According to r²SCAN, La2B3Cl (#187) (r2SCAN-optimized geometry) has an a-axis ρ₀λ figure of merit in the constant-mean-free-path approximation of 46.3 ×10⁻¹⁶ Ω m², a ρ₀λ product along c (constant mean free path approximation) of 34.1 ×10⁻¹⁶ Ω m² and a ρ×λ figure of merit (constant mean free path, from the isotropic average of the conductivity tensor) of 41.4 ×10⁻¹⁶ Ω m².
At the r2SCAN+rVV10 level, the reaction I* + H* → HI(g) (recombinative desorption) at the two atoms of one dimer (Si-I and Ge-H) on otherwise clean silicon (001)-(2×1) surface (2.36 nm² surface cell) (remark: not checked against measurements) shows a reaction energy with products at infinite separation of 2.59 eV.
At the r²SCAN level, an In atom (bonded to 4 O; 3.60 Å from the defect) at an O vacancy (charge 0; the missing O was bonded to 1 In, 1 Ga and 2 Zn; nearest metals Zn at 2.1 Å, Ga at 2.2 Å, In at 2.3 Å, Zn at 2.4 Å and Zn at 3.0 Å) in low-density amorphous InGaZnO4 (4.75 g/cm³) (remark: such values missed their lab check, which had only other elements; a learned potential made the glass) shows a ¹¹⁵In quadrupolar coupling constant C_Q of -318 MHz and a η_Q of 0.50.
According to harmonic transition-state theory on optB88-vdW//rev-vdW-DF2, the reaction cyclo[C(CH2CH3)(SiH2)CHCHCHCH]* → cyclo[C(CH2CH3)(SiH)CHCHCHCH]* + H* on Ni/Si-terminated NiSi(010) (axes b < a < c) (remark: the same calculation in rev-vdW-DF2 missed its lab check on barriers) has a log10(k_f/s⁻¹) at 200 °C of 10.5, a log10(k_f/s⁻¹) at 300 °C of 11.0, a log10(k_f/s⁻¹) at 400 °C of 11.4 and a log10 of the reverse rate constant in s⁻¹ at 300 °C, per site at unit coverages of 8.8.
At the r2SCAN+rVV10 level, a substrate-free Hf0.5Zr0.5O2 film 6 cation layers thick, cut parallel to the (001) plane of the monoclinic P21/c crystal (Hf/Zr in alternate layers, double-sided adsorption, 1 HCl per side, cell area 27 Å²) (remark: not checked against measurements; sensitive to the arrangement of H) shows a ⟨M–O⟩ bond length of 4-coordinated O at the higher-vacuum-level termination of 2.20 angstrom, a mean net atomic charge from Bader analysis for oxygen bonded to 4 cations at the surface with the higher vacuum energy level of -1.36 e, an average bond length of OH bonded to 2 cations on the surface with the higher vacuum level of 2.15 angstrom and an average Bader charge of OH bridging 2 cations on the termination with the higher vacuum level of -0.67 e.
At the LAK level, titanium tin carbide MAX phase (#194) (remark: not checked against measurements) shows a Fermi surface area (both spin channels included) of 23.5 Å⁻², a mean Fermi velocity v_F of 6.01 ×10⁵ m/s and a density of states at the Fermi level of 0.398 states/(eV atom).
According to HSE, Ta_Mo defect in a free-standing 2H-MoSe2 monolayer (remark: such sites, shapes and spins missed their lab check) has a separation between the Ta atom and its closest neighbour, Se, for q = -1 of 2.56 angstrom and a Bader (QTAIM) charge of the Ta atom, q = -1 of 1.66 e.
At the optB88-vdW//r2SCAN+rVV10 level, MoO2Cl2 adsorbed on a full inhibitor layer of butylamine (bound by BuNH2 + OH* → C4H10N* + H2O; 3.6 per nm²), less one molecule per cell, on amorphous Al2O3 with 7.2 OH per nm² (1.11 nm² cell) (remark: not checked against measurements; one patch of a glass that a learned potential made; the slab has a lower form) shows an adsorption energy for molecular (undissociated) adsorption, negative if favourable of -1.24 eV.
According to optB88-vdW//rev-vdW-DF2, the surface reaction IrO(CH2CHCH2)_ads → Ir(CH2CHCH2)_ads + O_ads on single-crystal Ir(111) (remark: this method puts whole depositions too far uphill) has a surface reaction energy ΔE, each adsorbate in its own cell of -0.18 eV.
According to r2SCAN+rVV10, a superlattice of alternating (111) layers of rock-salt MgO and CaO (1/1 cation-layer stacking, stress-free) (remark: not checked against measurements) has an energy relative to 0.5 rock-salt MgO + 0.5 rock-salt CaO of 188.6 meV per formula unit.
According to HSE06 on r2SCAN+rVV10 geometries, Sc-doped AlN in the planar-constrained layered hexagonal phase (16.7% cation substitution, dopants sequentially filling neighboring (0001) planes) (unstrained Al40Sc8N48 supercell) (remark: not checked against measurements) has an energy relative to the wurtzite-type (B4) structure of 141.1 meV per formula unit.
At the r2SCAN+rVV10 level, O2 adsorbed on a free monolayer of MoS2 (coverage 0.72 per nm², intact) (remark: not checked against measurements) shows a ΔE_ads (negative means binding) of -0.11 eV.
At the r²SCAN level, polar orthorhombic (Pca21) HfO2 with La on 3.12% of the cation sites and F on 1.56% of the anion sites (stress-free, one quasi-random Hf31LaO63F cell) shows a mean static dielectric constant at fixed strain of 22.0, a long-axis (a) static dielectric constant, strain-clamped of 19.6, a static dielectric tensor component ε_22 at constant strain of 23.9 and a κ along the polar axis c (static, fixed strain) of 22.5.
According to harmonic transition-state theory on RPBE//rev-vdW-DF2, Zn(acac)* → Zn* + acac* on the Cu(111) surface (acac: acetylacetonate) has a log10(k_f/s⁻¹) at 200 °C of -2.0, a log10(k_f/s⁻¹) at 300 °C of 0.6, a log10(k_f/s⁻¹) at 400 °C of 2.5 and a log10 of the reverse rate constant in s⁻¹ at 300 °C, per site at unit coverages of 11.9.
According to transition-state theory on PBE0-D3(BJ), the gas-phase reaction BiH2(NEt2) → BiH + HNEt2 (remark: not checked against measurements; the products need a change of spin) has a lg(k∞/s⁻¹) at T = 200 °C of -0.7, a lg(k∞/s⁻¹) at T = 300 °C of 1.8 and a lg(k∞/s⁻¹) at T = 400 °C of 3.5.
At the HSE level, a nearest-neighbor C_O–F_i pair in α-quartz silica (energetically preferred configuration in each charge state) (remark: not checked against measurements) shows a minimum principal component of the elastic dipole tensor, charge state -1, Fermi level at the valence band maximum (positive for expansion) of 0.6 eV, a second-largest principal value of the elastic dipole tensor P_ij at q = -1 with the Fermi level at the valence band edge (positive sign for expansion) of 2.0 eV and a maximum principal elastic dipole, charge -1, E_F − E_VBM = 0 (positive for expansion) of 8.8 eV.